DFT results

r²SCAN + spin-orbit coupling predicts that p-type transport in Cl3HgNa (Pnma, orthorhombic) has a Seebeck coefficient at 600 K (doping 1e+18 per cm³) of 724 μV/K, a Seebeck coefficient at 600 K (doping 1e+19 per cm³) of 526 μV/K, a Seebeck coefficient at 600 K (doping 1e+20 per cm³) of 328 μV/K and a Seebeck coefficient at 600 K (doping 1e+21 per cm³) of 143 μV/K. r²SCAN and r²SCAN+rVV10 predicts that Se2Zr (R-3m, rhombohedral) has a highest polar longitudinal frequency of 263 cm-1. r²SCAN+rVV10 and r²SCAN predicts that In2SiTe (I-42d) has an elastic constant (C11) of 67.0 GPa, an elastic constant (C12) of 39.5 GPa, an elastic constant (C13) of 38.3 GPa, an elastic constant (C33) of 70.1 GPa, an elastic constant (C44) of 29.1 GPa and an elastic constant (C66) of 29.7 GPa. r²SCAN+rVV10 predicts that Ba4P4Si (P-43n, cubic) (at a temperature of 600 K) has a frequency below which heat is carried in 100 nm grains (50%) of 30 cm-1 and a frequency below which heat is carried in 100 nm grains (90%) of 52 cm-1. r²SCAN + spin-orbit coupling predicts that electrons in BaAgP (P63/mmc) (remark: The undoped crystal's own electrons and holes change the coefficient by 10 μV/K or more up to 10¹⁹ per cm³ at 600 K and up to 10²⁰ at 900 K, and the second set's often at heavier doping and lower temperature too. Those values, of which some even have their sign reversed, hang on the gap, and on giving electrons and holes the same relaxation time. r2SCAN usually makes a gap too narrow. HSE06 gives these bands a gap of 0.74 eV) has a Seebeck coefficient at 900 K (doping 1e+18 per cm³) of 90 μV/K, a Seebeck coefficient at 900 K (doping 1e+19 per cm³) of -110 μV/K, a Seebeck coefficient at 900 K (doping 1e+20 per cm³) of -306 μV/K and a Seebeck coefficient at 900 K (doping 1e+21 per cm³) of -156 μV/K. HSE06 + spin-orbit coupling predicts that electrons in Sr8CaP6 (R-3) has a Seebeck coefficient at 300 K (doping 1e+18 per cm³) of -448 μV/K, a Seebeck coefficient at 300 K (doping 1e+19 per cm³) of -254 μV/K, a Seebeck coefficient at 300 K (doping 1e+20 per cm³) of -95 μV/K and a Seebeck coefficient at 300 K (doping 1e+21 per cm³) of -22 μV/K. r²SCAN+rVV10 and r²SCAN gives Ba3P4 (Fdd2, orthorhombic) (remark: signs depend on the cell's orientation) a piezoelectric stress coefficient (e15) of -0.03 C/m², a piezoelectric stress coefficient (e24) of 0.00 C/m², a piezoelectric stress coefficient (e31) of 0.15 C/m², a piezoelectric stress coefficient (e32) of 0.07 C/m² and a piezoelectric stress coefficient (e33) of 0.17 C/m². r²SCAN + spin-orbit coupling gives holes in Ag3SbS3 (P21/c) a Seebeck coefficient at 300 K (doping 1e+18 per cm³) of 645 μV/K, a Seebeck coefficient at 300 K (doping 1e+19 per cm³) of 447 μV/K, a Seebeck coefficient at 300 K (doping 1e+20 per cm³) of 255 μV/K and a Seebeck coefficient at 300 K (doping 1e+21 per cm³) of 80 μV/K. HSE06 + spin-orbit coupling predicts that electrons in YInS3 (P21/m) has a Seebeck coefficient at 300 K (doping 1e+18 per cm³) of -476 μV/K, a Seebeck coefficient at 300 K (doping 1e+19 per cm³) of -280 μV/K, a Seebeck coefficient at 300 K (doping 1e+20 per cm³) of -111 μV/K and a Seebeck coefficient at 300 K (doping 1e+21 per cm³) of -28 μV/K. r²SCAN+U gives Sr3Sn2MoO9 (C2/m) a magnetic moment of 0.00 μB/atom. r²SCAN gives Gd2O7Si2 (P41212, tetragonal) a rms displacement along one axis at 0 K (Gd) of 0.031 Å, a rms displacement along one axis at 0 K (Si) of 0.040 Å and a rms displacement along one axis at 0 K (O) of 0.056 Å. r²SCAN predicts that Y3Zn11 (Immm, orthorhombic) has a plasma energy of 4.2 eV, a root mean square Fermi speed of 0.54 ×10⁶ m/s, a states of both spins at Fermi level of 0.41 per eV per atom, an electron phonon coupling lambda of 0.45, a transport electron phonon coupling of 0.47 and a phonon energy below which half of the transport coupling lies of 12 meV.